At the PBE level, the (010) surface of GeNiPtSi (Pmc2_1) (18.0 Å thick) shows an average nearest-neighbor distance of 2.365 Å, a slab thickness d between the centres of the outermost atoms of 16.49 Å and a smallest interatomic separation of 2.321 Å.
At the PBE level, the (100) surface of GeSiO4 (Cmmm) (15.3 Å film) shows an average nearest-neighbor distance of 1.795 Å, a slab thickness d between the centres of the outermost atoms of 14.86 Å and a smallest interatomic separation of 1.701 Å.
At the PBEsol level, the (010) surface of C3Nb2Ta (Immm) (6.7 Å thick) shows an average nearest-neighbor distance of 2.149 Å, a slab thickness d between the centres of the outermost atoms of 4.595 Å and a smallest interatomic separation of 2.072 Å.
According to PBE, the (101) surface of CaCdF4 (P4/mmm) (6.4 Å film) has an average nearest-neighbor distance of 2.346 Å, a slab thickness d between the centres of the outermost atoms of 4.783 Å and a smallest interatomic separation of 2.327 Å.